Computed values

With DFT (r2SCAN), we obtain for Ti2MoIn (Fm-3m) a shear elastic modulus of 42 GPa and a Young's modulus (Y) of 114 GPa.
With r2SCAN+rVV10, we obtain for D03 Ta3W a shear elastic modulus of 77 GPa and a Young's modulus (Y) of 209 GPa.
Calculations on Sc2Rh3Au3 (Pmmm) with r2SCAN+rVV10 yield a shear elastic modulus of 77 GPa and a Young's modulus (Y) of 203 GPa.
With DFT (r2SCAN), we obtain for Cu2NiO2 (C2/c) a shear elastic modulus of 23 GPa and a Young's modulus (Y) of 64 GPa.